Calculated properties

r2SCAN+rVV10 predicts that C8H2CrN2O5 (C2/c) has a theoretical least direct gap of 3.67 eV.
HSE gives Ni2GaSe3 (Cc) a theoretical least direct gap of 1.26 eV.
HSE predicts that C17H14O3 (Cmc2_1) has a theoretical least direct gap of 3.69 eV and a theoretical band gap with spin-orbit coupling of 3.66 eV.
HSE predicts that RbMgZnF6 (Imma) has a theoretical least direct gap of 0.53 eV.